DFT results

A substitutional N impurity at the O site neighboring an interstitial Na atom in alpha-quartz SiO2 (P3_221) (charge +1, C1 symmetry, local vibrational mode: the 2nd highest of 2, an asymmetric Si-N-Si stretch, in a phonon gap) was studied in RPBE at r2SCAN's lattice (remark: its lab check passed, but had no case like this), where its ν_harm equals 962 cm-1.
The band of the umbrella of SiH3 bonded to Si (one mode per cell) at the reacting site after the step SiH4(g) → SiH3* + H* (at two neighbouring top atoms (bare Si and bare Si)) on otherwise H-passivated (111) surface of Si (1.2 nm² surface cell) was studied in r2SCAN+rVV10 (remark: the product may have lower forms), where its ν̃_harm equals 860 cm-1 and its harmonic wavenumber after deuteration (H → D) equals 639 cm-1.
Within DFT (PBEsol), the band of the Mo-N stretch of N bonded to Mo and Si (mixed with the twist of NH2 bonded to two Si; Si-N stretch of N bonded to Mo and Si; one mode per cell) at the reacting site before the step N-MoF5* + N2H4 → N-MoF4(NHNH2)* + HF (earlier: MoF6 binds at N-H and loses F as HF; one surface proton had also moved) on NH2/NH-terminated β-Si3N4(0001) (6.0 NH2 nm⁻², 6.0 NH nm⁻²) (1.5 nm² surface cell) (remark: such values missed their lab check in r2SCAN+rVV10) is found to have a ν̃_harm of 1070 cm-1.
Within r2SCAN+rVV10, a loss peak (mostly the O-H stretch of hydrogen-bonded OH bonded to two Hf) in the infrared difference spectrum (after less before, reacting groups only, field normal to the surface, 20 cm-1 line width) of the step O-H* + Hf(OMe)4 → O-Hf(OMe)3* + MeOH on hydroxylated monoclinic HfO2(-111), with 2.3 terminal OH and 2.3 bridging OH per nm² (1.3 nm² cell) (remark: such values missed their lab check in r2SCAN+rVV10; the product may have lower forms) is found to have a ν̃_harm of 3111 cm-1.